DFT results

Crystal & Space group & System & Functional & Remark & Result \\
\hline
amorphous In-Ga oxide (In:Ga = 2:1) & - & In atom (bonded to 5 O; 3.21 Å from the defect) at interstitial H (charge -1; as H on metal; nearest metals In at 1.9 Å, In at 1.9 Å, Ga at 2.3 Å, In at 3.2 Å and Ga at 3.3 Å) & r²SCAN & not checked against measurements; a learned potential made the glass; usually not the lowest form at this charge; without the cell's charged background, about 0.2 eV higher per unit of positive charge; with the core hole its sign may differ & initial-state In 1s binding-energy shift (relative to its element's mean in the defect-free film) 0.08 eV; initial-state In 1s binding-energy shift (relative to the same atom without the defect) -0.32 eV \\
alpha-niobium dioxide & - & point defect F_O, on the 16f site with 3 Nb neighbours at a mean 2.08 Å & HSE & - & distance from the F atom to its nearest neighbour, Nb (charge +1) 2.12 Å; displacement of the F atom from the lattice site (charge +1) 0.03 Å; distance from the F atom to its nearest neighbour, Nb (charge 0) 2.14 Å; displacement of the F atom from the lattice site (charge 0) 0.07 Å \\
aluminum nitride & - & O_N–Hf_Al pair, charge -1, spin 1/2, about Cs symmetry, nucleus: Al with 4 N at 1.86 to 1.90 Å, 3.32 Å from the atom with the most spin, mean of 2 alike & HSE & - & net spin on the atom (in its Voronoi cell) 0.007 electrons; net s spin on the atom (in its PAW sphere) 0.003 electrons; net p spin on the atom (in its PAW sphere) 0.003 electrons; net d spin on the atom (in its PAW sphere) 0.001 electrons \\
amorphous InGaZnO_x (In/Ga/Zn molar ratio 4/1/1) & - & In atom (bonded to 6 O at 2.11 to 2.27 Å), defect-free, quenched sample 5 & LAK on r2SCAN geometries & such values missed their lab check, which had only other elements; a learned potential made the glass; the sign means little, as η is near 1 & quadrupole coupling C_Q of ¹¹⁵In 128 MHz \\
the reaction SiH2I2* → SiH2I* + I* on Si-terminated tetragonal WSi2(112) precovered with 4.8 CH3 per nm² & - & 1.24 nm² cell & harmonic transition-state theory on RPBE//rev-vdW-DF2 & the barrier may be too high, as the path starts above the reactants' lowest state; the surface itself rearranges; the layer rearranges into a higher form than its reference, and a lower one may exist; the reactant is unbound in this method, so this means little & log10 of the forward rate constant in s⁻¹ (200 °C) -11.6; log10 of the forward rate constant in s⁻¹ (300 °C) -7.4; log10 of the forward rate constant in s⁻¹ (400 °C) -4.5 \\
bond scission in Mo(NH₃)P(PF₃)₃* to give Mo(NH₃)P(PF₃)₂* and PF₃* on a β-Mo₂N(001) slab terminated by Mo and N atoms & - & - & rev-vdW-DF2 & this method puts whole depositions too far uphill & reaction energy (each species adsorbed separately) -0.97 eV \\
tetragonal Ru₂Al₃ & I4/mmm & chemical (antisite) disorder, long-range order parameter 0.75, where 1 is ordered and 0 random, begun with parallel moments & GGA-PBEsol & relaxed without spin & shortest distance from Ru to the nearest Ru 2.52 Å; shortest distance from Ru to the nearest Al 2.40 Å; shortest distance from Al to the nearest Al 2.55 Å \\
regular C-C bond with added H and OH near the interface of SiO2 on the polar faces of 4H-SiC (model 4) & - & 1.1 Å into the 4H-SiC from interface 1, the Si face, (0001), of 4H-SiC against SiO2 & HISS & one site in one model; a lower structure may be missing; the defect moves or rebonds away from this site; a nearby site is lower; a lower state of another sort isn't counted; its depth differs with its charge; the same calculation in HSE06 missed its lab check & transition level above valence band of 4H-SiC (+2/+1) 1.24 eV \\
hexagonal zirconium diboride & P6/mmm & La dissolved, rich limits set by the pure elements or spontaneous vacancies, ignoring other compounds & RPBE on r2SCAN geometries & the same calculation in r2SCAN missed its lab check; may not be converged with the cell's size; this route is in doubt & equilibrium activation energy of diffusion by Zr vacancies, from its most stable site (Zr-rich) 10.64 eV; equilibrium activation energy of diffusion by Zr vacancies, from its most stable site (B-rich) 7.65 eV \\
amorphous InGaZnO_x (In/Ga/Zn molar ratio 2/3/1) & - & O atom (of a hydroxyl; neighbours Ga at 1.89 Å (which has 4 O), Ga at 2.11 Å (5 O); H at 0.971 Å; 0.97 Å from the defect) at interstitial H (charge +1; as a hydroxyl; nearest metals Ga at 2.4 Å, Ga at 2.5 Å, Ga at 3.2 Å, Ga at 3.2 Å and In at 3.5 Å), 1 eV broadening, energy scale calibrated to ZnO's measured peak & LAK with a full core hole on r2SCAN geometries & such values missed their lab check; a learned potential made the glass; includes a lasting rearrangement of the glass & onset of the O K-edge absorption (where the cross-section reaches 0.25 Mb) 533.86 eV; centroid of the O K-edge absorption (over 528 to 548 eV) 539.19 eV; peak energy of the O K-edge absorption (1st of 2 peaks) 536.4 eV; peak energy of the O K-edge absorption (2nd of 2 peaks) 543.5 eV \\
polar orthorhombic (Pca21) ZrO₂ with Ge on 6.25% of the cation sites and Ti on 6.25% of the cation sites & - & stress-free, one quasi-random Zr28Ge2Ti2O64 cell, uniform polarization reversal through the tetragonal structure & DFT-LDA & not checked against measurements; the polar phase is strongly distorted & switching barrier 23.5 meV per formula unit; energy of the reversed state relative to the start, with the dopants left in place 8.5 meV per formula unit; spontaneous polarization (half the charge switched along c) 47.0 μC/cm² \\
β-ZrF4(100) with one added ZrF4 unit & - & ligand transfer F* + SiCl4 → Cl* + SiFCl3, which hands Cl to the added Zr atom (originally bonded to 6 F; already with 2 Cl in place of as many F), 1.54 nm² cell & r2SCAN+rVV10 & - & Bader charge of the reacting F atom at the transition state -0.85 e; Bader charge of the reacting Zr atom at the transition state 2.63 e; Bader charge of the reacting Si atom at the transition state 3.05 e; Bader charge of the reacting Cl atom at the transition state -0.70 e \\
cubic tungsten & Pm3̄n & Cr dissolved & optB86b-vdW on r2SCAN geometries & the same calculation in r2SCAN missed its lab check & equilibrium activation energy of diffusion as an interstitial, from its most stable site 5.93 eV \\
amorphous InGaZnO_x (In/Ga/Zn molar ratio 2/1/1) & - & O atom (of a hydroxyl; neighbours Zn at 2.00 Å (which has 5 O), In at 2.18 Å (6 O), In at 2.25 Å (6 O); H at 1.007 Å; 1.01 Å from the defect) at interstitial H (charge +1; as a hydroxyl; nearest metals Ga at 2.4 Å, In at 2.5 Å, Zn at 2.6 Å, In at 2.6 Å and Zn at 3.0 Å), 1 eV broadening, energy scale calibrated to ZnO's measured peak & r2SCAN with half a core hole & such values missed their lab check; a learned potential made the glass & onset of the O K-edge absorption (where the cross-section reaches 0.25 Mb) 533.45 eV; centroid of the O K-edge absorption (over 528 to 548 eV) 540.23 eV; peak energy of the O K-edge absorption (1st of 2 peaks) 540.8 eV; peak energy of the O K-edge absorption (2nd of 2 peaks) 547.3 eV \\
a-Ga-Zn-O (cation ratio Ga:Zn = 5:1) & - & O atom (bonded to 3 Ga at 1.81 to 2.14 Å), defect-free, quenched sample 7 & r2SCAN with semicore states & such values missed their lab check; a learned potential made the glass & quadrupole coupling C_Q of ¹⁷O 3.54 MHz \\
amorphous In-Ga oxide (In:Ga = 1:5) & - & O atom (bonded to 3 Ga; 3.64 Å from the defect) at an O vacancy with one H 4.1 Å away (charge +1; as H on metal; the missing O was bonded to 3 Ga; the metals nearest to the vacant site are Ga at 2.2 Å, Ga at 2.6 Å, Ga at 2.9 Å, Ga at 3.1 Å and Ga at 3.1 Å) & r²SCAN & such values missed their lab check; a learned potential made the glass & quadrupole coupling C_Q of ¹⁷O 5.79 MHz; field-gradient asymmetry η 0.13 \\